First-principles data

Task: estimate the PET-OMat-S (machine-learned potential) result for CaPd₄In₂ intermetallic in I4/mcm, No. 140.
Answer: c11 111.4 GPa, c12 77.72 GPa, c13 83.52 GPa, c33 137.0 GPa and c44 33.12 GPa

Task: estimate the SevenNet-l3i5 (machine-learned potential) result for WNi₃ intermetallic in Pm3̄n, No. 223.
Answer: c11 349.8 GPa, c12 112.8 GPa and c44 -75.90 GPa

Task: estimate the MEAM (force field) result for Fe₃Al₅ intermetallic in P4/mmm, No. 123.
Answer: c11 91.94 GPa, c12 131.5 GPa, c13 99.71 GPa, c33 135.6 GPa and c44 55.35 GPa

Task: estimate the SevenNet-l3i5 (machine-learned potential) result for ScPtCu intermetallic in I4mm, No. 107.
Answer: c11 99.03 GPa, c12 101.7 GPa, c13 100.9 GPa, c33 231.1 GPa and c44 33.62 GPa

Q: What does DFT-PBEsol give for yttrium indium vanadium oxide (YInV₂O₈) in I4̄m2, No. 119 (remark: doubtful: the cell is unstable against strain in DFT)?
A: The c11 is 250.7 GPa, the c12 is 65.62 GPa, the c13 is 102.4 GPa, the c33 is 282.3 GPa and the c44 is -73.75 GPa.